Computed values

Q: What does r2SCAN meta-GGA give for a free-standing 0.42 nm thick (110) film of Al3Zr (space group I4/mmm) (D023 structure, 3 atomic layers, both faces Al-terminated, 300 K, current along [1-10]) (remark: not checked against measurements; partly reconstructed from the ideal cut)?
A: The ballistic electrical conductance per unit transverse length is 2.62 G₀/nm, the area-normalized ballistic conductance is 0.479 ×10¹⁵ S/m², the ratio of ballistic conductance per cross-sectional area to that of the bulk is 1.11 and the σ/σ_bulk in the constant relaxation time approximation with τ = τ_bulk is 0.840.

Q: What does rev-vdW-DF2 give for one Ni atom adsorbed on clean p(2×2)-reconstructed Si(100) with asymmetric dimers (no chemical reaction with the support) (remark: the same calculation in r2SCAN+rVV10 missed its lab check; may include a change of the surface itself; an atom lies within the surface; the program warned about an electronic state)?
A: The −E_ads, relative to the free atom (positive for stable adsorption) is 5.32 eV.

Q: What does transition-state theory on RPBE//r2SCAN+rVV10 give for the reaction SH* → S* + H* (decomposition of an adsorbed fragment; the group's H moves to a surface Ge atom that is bonded to its site, and its S atom bonds to a surface Ge atom that is two bonds from its site) at neighbouring atoms of two dimers in one row (Ge-SH and Ge-H) on otherwise unpassivated Ge(001)-(2×1) (A = 2.56 nm² per surface cell) (remark: r2SCAN+rVV10 missed its lab check on barriers; a state with two lone dangling bonds may have a lower, spin-polarized form)?
A: The common logarithm of the reaction rate constant over the barrier (s⁻¹) at T = 300 °C is 2.4, the common logarithm of the reaction rate constant over the barrier (s⁻¹) at T = 400 °C is 3.9 and the common logarithm of the reaction rate constant over the barrier (s⁻¹) at T = 500 °C is 4.9.

Q: What does r2SCAN meta-GGA give for iron monoaluminide (space group No. 221) ((112)[-1-11] shear loading, all other σij = 0) (remark: a lower, probably false magnetic state was set aside; run without spin, though a magnetic state lies lower at the highest stress; past the first instability in r2SCAN)?
A: The lowest phonon frequency on a small supercell's q-grid at shear strain γ = 10.5% (zone-center acoustic modes omitted, negative for an unstable mode) is -2.01 THz, the lowest phonon frequency on a small supercell's q-grid at shear strain γ = 14% (zone-center acoustic modes omitted, negative for an unstable mode) is -3.09 THz and the lowest phonon frequency on a small supercell's q-grid at shear strain γ = 24.5% (zone-center acoustic modes omitted, negative for an unstable mode) is -5.21 THz.

Task: estimate the r2SCAN+rVV10//rev-vdW-DF2 result for CH3CH2OH(a) → CH3CH2O(a) + H(a) on the Mo(110) surface with a preadsorbed chlorine density of 8.9 atoms/nm² (in-plane cell area 1.12 nm²) (remark: not checked against measurements; the layer rearranges into a higher form than its reference, and a lower one may exist).
Answer: reaction energy E_rxn, non-interacting separate adsorbates -0.86 eV

Task: estimate the r2SCAN meta-GGA result for Ru-site Mn at the commensurate RuAl(110)/TaN(0001) heterointerface, with TaN in the WC structure type and Ta-terminated (most open Ru site substituted (one solute per 1.51 nm²), 6:10 commensurate cells, misorientation 24.7°, TaN strains 1.6% and -0.5%) (remark: not checked against measurements; an idealized interface, with no sites tried inside the TaN).
Answer: E_seg vs. substitutional solute in bulk RuAl (E_seg < 0: segregation favored) 0.72 eV

Task: estimate the r2SCAN on HSE06 geometries result for Lu on Hf's site in monoclinic HfO2 (space group P21/c) (charge 0, spin 1/2, about C1 symmetry, nucleus: Hf with 7 O at 2.04 to 2.22 Å, 2.21 Å from the atom with the most spin) (remark: a lower, rearranged state exists; the isotropic part lacks core polarization).
Answer: A_iso(¹⁷⁷Hf) -13.6 MHz and ¹⁷⁷Hf anisotropic hyperfine parameter b (A∥ = a + 2b) -0.56 MHz

Q: What does r2SCAN meta-GGA give for the recoil ejection of Si(OH) from the surface of Si0.5Ge0.5(100), with OH on each dimer's Si and H on its Ge, on alternate sides of the row (kick along the outward normal to the group Si(OH) as a whole, which has 3 Si-Ge bonds to the surface and whose Si lies 2.10 Å below the highest atom, 1.22 nm² cell at 0 K) (remark: on a coarse k-mesh that may miss the band edges)?
A: The theoretical slab band gap before the recoil is 1.52 eV.

Q: What does r2SCAN+rVV10 give for a hexagonal wurtzite Al0.67Sc0.33N(0001) slab between the Ta-terminated (111) surfaces of two TaN electrodes shorted together (8 cation planes thick, ordered alloy with zigzag chains of the rarer cation, rock-salt TaN strained to fit the film, abrupt single-domain model, polarized from bottom to top, with one N vacancy in the outermost layer at the bottom interface, one per 55 Å², neutral cell, planes counted from the interface that the polarization points away from) (remark: not checked against measurements; the electrode is strained by up to 5.4%; an electrode reconstructed)?
A: The change in band position relative to the Fermi level in cation plane 7 on introducing the defect is 0.04 eV and the change in band position relative to the Fermi level in cation plane 8 on introducing the defect is 0.03 eV.

Q: What does PBEsol ΔSCF on r2SCAN geometries give for S_N–F_N in wurtzite gallium nitride (space group No. 186) (charge +1, atom: Ga with 2 N at 1.96 Å, 1 S at 2.38 Å, 1 F at 2.41 Å and 1 Ga at 2.49 Å, 2.4 Å from the defect) (remark: such values missed their lab check, which had only other elements)?
A: The ΔEB(Ga 2p) relative to the perfect crystal is 0.17 eV.

Q: What does r2SCAN meta-GGA give for cadmium sulfide (space group No. 216) (tensile loading in the [100] direction, uniaxial stress state) (remark: past the first instability in r2SCAN)?
A: The minimum phonon frequency over q-points commensurate with a small supercell at a tensile strain of 25% (excluding acoustic modes at Γ, imaginary given as negative) is 0.95 THz, the minimum phonon frequency over q-points commensurate with a small supercell at a tensile strain of 27.5% (excluding acoustic modes at Γ, imaginary given as negative) is 0.92 THz, the minimum phonon frequency over q-points commensurate with a small supercell at a tensile strain of 30% (excluding acoustic modes at Γ, imaginary given as negative) is 0.90 THz and the minimum phonon frequency over q-points commensurate with a small supercell at a tensile strain of 45% (excluding acoustic modes at Γ, imaginary given as negative) is -6.22 THz.

Task: estimate the RPBE result for Zn diffusion along the (10-13)[1-210] symmetric tilt grain boundary in hcp Ru (remark: the same calculation in r2SCAN missed its lab check).
Answer: E_seg relative to the most stable bulk Ru site (negative = bound) -0.60 eV

Task: estimate the HSE06 on r2SCAN geometries result for an O atom (bonded to 2 Ga and 2 Zn; 3.37 Å from the defect) at interstitial H (charge +1; as a hydroxyl; nearest metals Ga at 2.4 Å, Ga at 2.4 Å, Ga at 2.7 Å, In at 3.1 Å and Ga at 3.1 Å) in amorphous 1:4:1 indium-gallium-zinc oxide (remark: such values missed their lab check; a learned potential made the glass).
Answer: NQCC C_Q for ¹⁷O 5.10 MHz

Q: What does PW6B95-D3(BJ)//ωB97X-D3(BJ) give for the ligand redistribution RhHCl2(g) + SiH4(g) → RhH2Cl(g) + SiH3Cl(g) (remark: not checked against measurements)?
A: The enthalpy of activation at 298 K (triplet pathway, from separated reactants) is 57.0 kJ/mol.

Task: estimate the r2SCAN+rVV10 on rescaled r2SCAN geometries result for P_i in tungsten carbide (space group No. 187) (P on the C site with the host atom pushed off it, p(P2) = 1 bar, assuming no compound formation) (remark: not checked against measurements; the small cell strains the interstitial, raising its energy).
Answer: log₁₀ ceq (dissolved P atoms per host atom, T = 100 °C) -71.7, log₁₀ ceq (dissolved P atoms per host atom, T = 400 °C) -41.8 and log₁₀ ceq (dissolved P atoms per host atom, T = 800 °C) -27.9

Q: What does HSE06 (partly with r2SCAN force constants) + T-matrix and Boltzmann transport give for Si_Zn in zinc telluride (space group No. 216) (q = 0, Si displaced into an interstitial–vacancy-like geometry, n_def = 1 × 10²⁰ cm⁻³) (remark: the same calculation in r2SCAN missed its lab check)?
A: The LTC at 300 K with the defect modelled solely by its mass difference ΔM is 17.1 W/mK and the LTC at 300 K with the defect modelled solely by changes in interatomic force constants is 9.85 W/mK.

Task: estimate the DD-RSH-CAM result for Cd_Ti in cubic strontium titanate (space group No. 221).
Answer: dNN(Cd–O) at q = +1 2.10 angstrom, off-center displacement of Cd (charge state +1) 0.10 angstrom, dNN(Cd–O) at q = 0 2.13 angstrom, off-center displacement of Cd (charge state 0) 0.09 angstrom, dNN(Cd–O) at q = -2 2.15 angstrom and off-center displacement of Cd (charge state -2) 0.00 angstrom

Task: estimate the HSE06 hybrid DFT result for an O vacancy capturing one H in amorphous Ga-Zn-O (Ga:Zn = 2:1) (averaged over 7 sites, each with 3 Ga neighbours) (remark: a learned potential made the glass; not checked against measurements).
Answer: lowest single-hop barrier from metal-bound H to hydroxyl, charge state +1 1.47 eV and easiest single-hop barrier for hydrogen migration among the metal cations, charge state +1 1.95 eV

Q: What does BEEF-vdW on rev-vdW-DF2 geometries give for an ordered monolayer of the phosphonic acid C11H26NO3P (R-PO(OH)2 → RPO3H* + ½ H2, R = 11-aminoundecyl) on unmodified gold (111) (remark: this kind of calculation missed its lab check; without the herringbone reconstruction)?
A: The molecular areal density of lowest energy per molecule (candidates 3.43, 3.92 and 4.58) is 3.43 molecules/nm².

Q: What does r2SCAN with HSE06 band edges give for Re_Zr in zirconium silicate (space group No. 141) (growth conditions chosen to minimise the dopant's formation energy, chemical potentials of 0 eV (Re) and -6.55 eV (Zr) referenced to the elements) (remark: not checked against measurements)?
A: The formation energy at the VBM for charge state +3 is -3.40 eV, the formation energy at the VBM for charge state +2 is -2.34 eV, the formation energy at the VBM for charge state +1 is -0.22 eV, the formation energy at the VBM for charge state 0 is 2.94 eV, the formation energy at the VBM for charge state -1 is 7.84 eV and the formation energy at the VBM for charge state -2 is 13.50 eV.

Task: estimate the r2SCAN meta-GGA result for interstitial Be at the threading screw (c-type) dislocation in AlN (space group P63mc) (Burgers vector [0001], line along [0001], lowest core structure found, one defect per 10.0 Å of line) (remark: not checked against measurements).
Answer: core-site defect level (+2/+1) above bulk Ev 1.64 eV, core-site defect level (+1/0) above bulk Ev 1.78 eV, core-site defect level (0/-1) above bulk Ev 2.94 eV, charge transition level ε(+2/+1) in the bulk, relative to the VBM 3.00 eV and charge transition level ε(+1/0) in the bulk, relative to the VBM 3.88 eV

Task: estimate the LAK on r2SCAN geometries result for an O atom (bonded to 1 Ga and 3 Zn at 1.88 to 2.15 Å) in amorphous Ga-Zn-O with Ga:Zn = 1:5 (defect-free, melt-quenched sample 7) (remark: such values missed their lab check; a learned potential made the glass).
Answer: NQCC C_Q for ¹⁷O -1.87 MHz

Task: estimate the r2SCAN+rVV10 on r2SCAN geometries result for one impact of a neutral 25 eV Ar atom on amorphous SiO2 with OSiMe3 and OH coverages of 2.1 and 2.1 nm⁻² respectively (θ = 0°, impact point 0.1 Å from the uppermost Si atom, impact parameters 1.55 Å and 1.67 Å to two H atoms at +1.8 Å and +1.9 Å relative to the top, Ts = 0 K) (remark: not checked against measurements; a longer run might end differently; one trajectory, not a mean; a learned potential made the glass).
Answer: post-impact energy of the relaxed slab and all species leaving it, kinetic energy excluded, with respect to the original slab and the isolated projectile 4.03 eV

Task: estimate the HSE06 hybrid DFT result for N on C's site next to a vacancy of Si in 3C-SiC (space group F-43m) (3C polytype, charge -1, spin 1, about C3v symmetry, nucleus: C with 3 Si at 1.82 to 1.83 Å, with the most spin, mean of 3 alike).
Answer: smallest-magnitude principal component of the carbon-13 HFC tensor 44.0 MHz, middle principal component of the carbon-13 HFC tensor (ordered by magnitude) 44.7 MHz, largest-magnitude principal component of the carbon-13 HFC tensor 114 MHz and core spin-polarisation contribution to the ¹³C Fermi contact term -26.5 MHz